Simulation summary

Formula, Symmetry, System, Method, Remark, Result
SrMnCoP2, I-4m2, -, DFT-LDA, -, DOS near E_F (about ±0.2 eV) 0.498 states/eV per atom
Sc2CuAg, P4/mmm, -, HSEsol+SOC, doubtful, DOS near E_F (about ±0.2 eV) 0.537 states/eV per atom; Fermi-surface average of v_F 5.723 10⁵ m/s
SrYZn2Ga2, P-3m1, -, WC, -, DOS near E_F (about ±0.2 eV) 0.413 states/eV per atom
HfTiSe2Te2, P3m1, (0001)-plane biaxial strain: -2%, optB88-vdW, -, DOS near E_F (about ±0.2 eV) 0.324 states/eV per atom; elastic strain energy 7.872 meV per atom; mean in-plane stress σ_∥ (positive = tensile) -2.245 GPa
WMoPt2, Pmm2, -, AM05, -, DOS near E_F (about ±0.2 eV) 0.721 states/eV per atom; Fermi-surface average of v_F 3.665 10⁵ m/s
CsCl-type nickel monoaluminide, -, -, MS-PBEl, -, DOS near E_F (about ±0.2 eV) 0.414 states/eV per atom; Fermi-surface average of v_F 7.022 10⁵ m/s
Zr2VB4, Immm, (001)-plane biaxial strain: -2.4%, r2SCAN+rVV10, -, DOS near E_F (about ±0.2 eV) 0.383 states/eV per atom; elastic strain energy 15.93 meV per atom; mean in-plane stress σ_∥ (positive = tensile) -9.634 GPa
TaVMoRh, F-43m, -, SCAN, -, DOS near E_F (about ±0.2 eV) 1.076 states/eV per atom; Fermi-surface average of v_F 2.788 10⁵ m/s
Sc3NiGa2Al3, P-62m, -, GGA-PBEsol, -, DOS near E_F (about ±0.2 eV) 0.305 states/eV per atom; G_H 79.17 GPa; Young's modulus (Voigt–Reuss–Hill average) 189.5 GPa; elastic stiffness c11 196.1 GPa; elastic stiffness c12 51.26 GPa; elastic stiffness c13 66.32 GPa
NbRh3Ga2, P4/mmm, on the lattice of VRh3Ga2, DFT-LDA, -, DOS near E_F (about ±0.2 eV) 0.317 states/eV per atom
B8 aluminum phosphide, -, at 2 GPa, r2SCAN meta-GGA, -, DOS near E_F (about ±0.2 eV) 0.120 states/eV per atom
infinite-layer CaCuO2, -, -, GGA-PBEsol, -, DOS near E_F (about ±0.2 eV) 0.176 states/eV per atom; Fermi-surface average of v_F 6.681 10⁵ m/s